Computed values

Within RPBE on r²SCAN geometries, manganese diffusion by exchange with a vacancy in HfB2 (P6/mmm, #191) (on Hf's site, paired with a vacancy of Hf, rich limits set by the pure elements or spontaneous vacancies, ignoring other compounds) (remark: the same calculation in r2SCAN missed its lab check; may not be converged with the cell's size; diffusion in real samples may be far faster) is found to have a diffusion activation energy at the equilibrium vacancy concentration under Hf-rich conditions of 9.49 eV and a diffusion activation energy at the equilibrium vacancy concentration under B-rich conditions of 6.55 eV. Within r²SCAN+rVV10, the band of the symmetric N-C stretch of CH3 bonded to N (3 modes per cell) at the reacting site after the step Zr-O-H* + Hf(NMe2)4 → Zr-O-Hf(NMe2)3* + HNMe2 (earlier: ZrCl4 binds at O-H and loses Cl as HCl, then H2O replaces the grafted group's Cl with OH, releasing HCl (three times)) on hydroxylated α-cristobalite SiO2(101) (single silanols, 4.9 OH/nm²) (1.6 nm² cell) (remark: such values missed their lab check in r2SCAN+rVV10; the product may have lower forms) is found to have a mean harmonic wavenumber weighted by IR intensity of 980 cm⁻¹ and a harmonic band position after H → D exchange of 843 cm⁻¹. Within r²SCAN+rVV10, a surface Zr atom (bonded to 6 O, and to O of the adsorbate; 1.4 Å below the adsorbate-free surface's top heavy atom; one of 3 alike) beside intact adsorbed dicobalt hexacarbonyl tert-butylacetylene on clean monoclinic ZrO2(-111) slab (coverage 0.75 per nm²) (remark: at best metastable, as a reacted form is lower) is found to have a minimum Zr–O bond length of 2.09 Å, a longest Zr–O bond length of 2.16 Å and a length of the Zr-O bond to the adsorbed species of 2.44 Å. Within transition-state theory with Eckart tunneling on ωB97M-V//ωB97X-D3(BJ), the gas-phase protolysis Rh(C2H4)2Cp + CH3CH2OH → Rh(CH3CH2O)(C2H4)2 + CpH (remark: this method missed its lab check on rates) is found to have a log10 k at 100 °C (high-pressure limit, k in cm³ molecule⁻¹ s⁻¹) of -34.3, a log10 k at 200 °C (high-pressure limit, k in cm³ molecule⁻¹ s⁻¹) of -30.4, a log10 k at 300 °C (high-pressure limit, k in cm³ molecule⁻¹ s⁻¹) of -27.8 and a log10 k at 400 °C (high-pressure limit, k in cm³ molecule⁻¹ s⁻¹) of -25.9. A nearest-neighbor Y_Zr–N_O pair in ordered Hf0.5Zr0.5O2 (Pc, #7) (an ordered alloy, in its lowest form at each charge) was studied in DFT-r2SCAN (remark: not checked against measurements), where its minimum eigenvalue of the elastic dipole tensor P(q = +2), electron chemical potential at the VBM (positive for a defect that expands the host) equals 10.0 eV, its intermediate principal value of the elastic dipole tensor (positive = expansive) for charge state +2, Fermi level at the VBM equals 17.8 eV and its most positive principal value of the elastic dipole tensor for charge state +2, Fermi level pinned at the VBM (positive for an expansive defect) equals 20.2 eV. Within r²SCAN on HSE06 geometries, a nearest-neighbor N_O–F_O pair in theta-Al2O3 (charge -1, spin 1/2, on the O site with 3 Al at a mean 1.83 Å and the O site with 4 Al at a mean 1.93 Å, about C1 symmetry) (remark: this charge is never the stable one) is found to have a total spin-up minus spin-down population of the Al atoms of 0.56 electrons, a total spin-up minus spin-down population of the F atoms of 0.08 electrons, a total spin-up minus spin-down population of the N atoms of 0.00 electrons and a total spin-up minus spin-down population of the O atoms of 0.37 electrons. Within DFT-HSE06, a nearest-neighbor Cu_i–Sn_Si pair in Si (charge 0, spin 1/2, about C2v symmetry, nucleus: Si with 4 Si at 2.34 to 2.36 Å, 4.77 Å from the atom with the most spin, mean of 2 alike) (remark: probably depends on the cell's size; the isotropic part lacks core polarization) is found to have a ²⁹Si Fermi contact term of -52.9 MHz and an A_dip(²⁹Si) (A∥ = A_iso + 2A_dip) of -1.50 MHz. Dissolved Mg in NbSi2 (P6222) (rich limits set by the pure elements or spontaneous vacancies, ignoring other compounds) was studied in DFT-r2SCAN (remark: not checked against measurements), where its equilibrium interstitial diffusion activation energy Q in the Nb-rich limit, measured from its lowest-energy site equals 4.85 eV and its equilibrium interstitial diffusion activation energy Q in the Si-rich limit, measured from its lowest-energy site equals 4.05 eV. a single Ir adatom at an A step (with a square microfacet) of Ag(111) was studied in r²SCAN+rVV10 (remark: this method missed its lab check on barriers; the adatom is metastable, as it's lower once it enters or rearranges the surface), where its terrace migration energy for hopping, upper terrace equals 0.089 eV, its energy barrier for hops parallel to the step, at its lower edge equals 0.610 eV, its Ea for step descent by hopping (initial state at the upper step edge) equals 0.803 eV, its ES barrier for descent by hopping, E_saddle(step) − E_saddle(terrace) equals 0.623 eV, its interlayer diffusion barrier by the exchange (push-out) mechanism, from the upper step edge equals 0.035 eV and its excess energy of the exchange-descent transition state over the terrace-diffusion transition state equals -0.145 eV. the reaction CH3CH2CH2CH3* → CH3CH2CH2CH2* + H* on Si-terminated HfSi(210) (axes b < c < a) was studied in rev-vdW-DF2 (remark: this method missed its lab check), where its transition-state energy relative to the adsorbed reactant equals 1.01 eV and its ETS relative to the gas-phase reactant equals 0.46 eV. Within r²SCAN-D4//ωB97X-D3(BJ), the gas-phase reaction between ScBr3 and CH3 yielding ScBr2 and CH3Br by abstraction (remark: the same calculation in ωB97M-V missed its lab check on activation energies; the saddle lies below the separated products) is found to have a 298 K activation enthalpy for the doublet channel measured from the separated-reactant asymptote of 54.0 kJ mol⁻¹. Al(CH3CH(CH2)CH3)2(a) + ZrF4(a) → Al(CH3CH(CH2)CH3)2F(a) + ZrF3(a) on Al-terminated D023-ZrAl3 (110) was studied in r²SCAN+rVV10//rev-vdW-DF2 (remark: the same calculation in rev-vdW-DF2 missed its lab check; the saddle has no imaginary mode on a rigid slab), where its activation barrier with respect to the separately adsorbed reactants equals 1.00 eV.